Simulation summary

indium oxide (In₂O₃) (space group R3m), neutral V_O defect (site 2 of 3), 35-site supercell by r2SCANh+D4 → computed widest band gap in the vicinity of the Fermi level 1.610 eV, computed gap between the highest occupied and lowest unoccupied levels 1.610 eV [experiment: undoped In2O3 (cubic bixbyite, Ia-3): band gap = 2.9 eV (indirect)]